According to r2SCAN+rVV10, a gain peak (mostly the O-H stretch of hydrogen-bonded OH bonded to Si) in the infrared difference spectrum (after less before, reacting groups only, field normal to the surface, 20 cm-1 line width) of the step O-SiMe3* + InMe3 → O-InMe2* + SiMe4 (earlier: SiMe3(NMe2) binds at O-H and loses NMe2 as HNMe2) on (101) surface of α-cristobalite SiO2 with 4.9 Q³ silanols/nm² (cell covering 1.6 square nanometres) (remark: such values missed their lab check in r2SCAN+rVV10; the product may have lower forms) has a harmonic wavenumber of 3484 cm-1.